First-principles data

LAK on r2SCAN geometries gives an O atom (bonded to 1 In and 2 Ga; 3.90 Å from the defect) at interstitial H (charge -1; as a hydroxyl; nearest metals Ga at 2.4 Å, In at 2.5 Å, Zn at 2.6 Å, In at 2.6 Å and Ga at 3.5 Å) in amorphous InGaZnO4 (cooled at 3 K/ps) (remark: such values missed their lab check; a learned potential made the glass; metals trap two of the electrons, and in HSE06 such forms are almost never as stable as charge +1; includes a lasting rearrangement of the glass) a ¹⁷O QCC (C_Q) of 4.04 MHz.